| formula | space group | case | theory | remark | result |
|---|---|---|---|---|---|
| BiMoO₄ (bismuth molybdenum oxide) | #52 | (001) surface | DFT (r2SCAN) | - | surface energy per unit area 0.6 J/m^2 |
| TbTeI | Pmmn | interstitial H | the study of a defect (r²SCAN+rVV10, against HSE06's band edges) | - | E_form (mid-gap Fermi level, growth conditions favoring the defect) 1.70 eV |
| Ca16MnV15O48 | P-1 | - | r²SCAN+U | - | largest atomic magnetic moment 2.48 Bohr magnetons; net magnetization 0.16 T; ferromagnetic stabilization energy relative to the lowest competing magnetic order -6 meV per magnetic atom |
| KAg2AsSe4 | I222 | - | r²SCAN+rVV10 | - | magnetization M 0.0 Bohr magnetons per atom |
| Ag2MgGeSe4 | I-4 | - | hybrid DFT (HSE06) | - | magnetization M 0.0 Bohr magnetons per atom |
| Gd₆WO₁₂ (gadolinium tungsten oxide) | #148 | - | r²SCAN+rVV10, with faces that a learned potential relaxed and DFT didn't | - | formation energy of a 5 nm nanoparticle from MLIP-relaxed slabs (no DFT relaxation) -3.443 eV/atom |
| CrC (chromium carbide) | #225 | - | DFT-PBEsol | - | largest atomic magnetic moment 0.75 Bohr magnetons; net magnetization 0.00 T; modulus of the electron spin polarization P(E_F) 0.00 %; ferromagnetic stabilization energy relative to the lowest competing magnetic order -10 meV per magnetic atom |
| Ag₂MgSiTe₄ | #121 | vanadium dopant on a silicon site | the study of a defect (r²SCAN+rVV10, against HSE06's band edges) | - | E_form (mid-gap Fermi level, growth conditions favoring the defect) 1.02 eV |
| Ag₃GeTe₄ | #121 | - | r²SCAN+rVV10 | - | formation energy of the most stable exchange antisite pair 0.75 eV |
| Ba₂Ca₂O₁₁P₂Se | #14 | - | DFT (r2SCAN) | - | magnetization M 0.0 Bohr magnetons per atom |
| GdPdZn intermetallic | #189 | - | r²SCAN+rVV10 | the magnetic order is undecided | largest atomic magnetic moment 7.11 Bohr magnetons; net magnetization 0.00 T; modulus of the electron spin polarization P(E_F) 0.00 %; ferromagnetic stabilization energy relative to the lowest competing magnetic order -2 meV per magnetic atom |
| Ti₄Ta₂Nb₅ intermetallic | #2 | (02-1) surface | DFT (r2SCAN) | - | surface energy per unit area 2.2 J/m^2 |